Computed values

The (10-17) face of rhombohedral KHoO2 in No. 166 was studied in r²SCAN, where its surface energy equals 0.78 J/m2.
Within HSE, parascandolaite (KMgF3) is found to have a formation energy of -3.42 eV/atom.